DFT results

| Formula | Space group | System | lab value | Functional | Remark | Result |
|---|---|---|---|---|---|---|
| TiRu6Al5 | Cmmm | (010) surface, 6.3 Å film | - | PBEsol | - | computed energy gap 0.00 eV |
| ordered GaTe0.5Se0.5 | No. 12 | - | - | rVV10 | - | formation enthalpy -0.43 eV per atom |
| Zr4C2PSe | No. 187 | - | - | HSE06 | - | atomic volume 15.9 Å3/atom |
| NbWMo4(100) | No. 35 | t_film = 4.7 Å | - | rev-vdW-DF2 | - | work function 4.17 eV |
| Zr2AgIn | No. 123 | palladium on the silver site, site fraction 1/8 | - | r2SCAN | - | lattice parameter a 3.139 angstrom; c 8.406 angstrom; mean distance between the dopant and its 12 nearest neighbours 3.023 angstrom; ΔV/V (per-atom volumes) -0.531 % |
| La4Bi2AsN2(010) | No. 12 | t_film = 8.3 Å | - | PBEsol | - | work function 2.96 eV |
| CoCu3Al(110) | No. 107 | t_film = 7.5 Å | - | HSE06 | doubtful: it includes the strain energy of another functional's geometry | E_surf 1.23 J m⁻² |
| SrRhCoO6 | No. 149 | neutral interstitial rhodium, 27 atoms per supercell | - | r2SCAN | - | total spin magnetic moment of the cell 2.999 μB; maximum local spin moment 0.579 μB |
| ordered W0.5Mo0.5Se2 | No. 160 | neutral selenium vacancy (site 1 of 4), 24-atom cell, μ_i = μ_i(pure element) | - | r²SCAN+rVV10 | - | defect formation enthalpy ΔH_f 3.32 eV |
| MoB | No. 62 | - | MoB (phase not stated): Debye temperature = 553 K (calorimetric, low-temperature specific heat) | HSE06 | - | Debye temperature (elastic) 637.1 K |
| Ba3RuCu2O9 | P-3m1 | neutral Cu vacancy, 30-atom cell, from the pure elements | - | WC | doubtful: it includes the strain energy of another functional's geometry | defect formation enthalpy ΔH_f 2.98 eV |
| Sr2SbSnP | No. 11 | - | - | OFR2 | - | m_e* 0.20 m_0 |